According to HSE06, Pr3Ru2O8 (space group P4/mmm) (remark: 4f levels left out) has a theoretical band gap Eg of 0.99 eV.
According to PBEsol, trigonal InK4SbTe8Ti4 (space group P3m1) has a cell volume per atom of 29.6 A^3/atom.
According to r2SCAN, Sr2YBiSe5 (space group C2/m) has a ρ_calc of 5.04 g/cm^3, an E_hull (compound itself excluded from the hull) of 17 meV per atom and a cohesive energy Ec of 4.29 eV per atom.
At the r²SCAN+U level, monoclinic CoO4Sb (space group P2/c) shows a net magnetic moment μ of 0.00 μB per atom.